Computed values

GeBi2Sb2Te7 (P-3m1), Te_Sb[0], 36-atom cell by rev-vdW-DF2 -> mean outward relaxation of the nearest neighbours around the defect 0.018 Å, largest displacement of a host atom 0.051 Å
InAlPSb (P3m1), Vac_Sb[0], 36-atom cell, from the pure elements by r2SCAN (remark: doubtful) -> defect formation energy 3.5 eV
InB2Al3P6 (Cm) by PBEsol -> B_0 96 GPa
HfZr3O8 (I-42m) by r2SCAN -> unit-cell parameter a 5.081 Å, c-axis lattice parameter 10.43 Å, ρ 7.157 g/cm³, ⟨d_NN⟩ 2.064 Å
BaTi2As2O (P4/mmm), N_O, 1 in 4 by PBE -> density of states within about 0.4 eV of the Fermi energy 0.595 states/eV per atom
LuScSi2O7 (C2) by HSE06 -> theoretical maximum bandgap in the neighbourhood of the Fermi energy 6.606 eV, theoretical E_gap (HOMO-LUMO) 6.606 eV
InGaNAs (P3m1), (11-20) facet, 3.7 Å film by PBEsol (remark: doubtful: it includes the strain energy of another functional's geometry) -> surface formation energy 0.0 J/m2
VO2 (Pnma), (010) facet, 3.9 Å film by PBE -> total magnetic moment per atom 0.3 μ_B/atom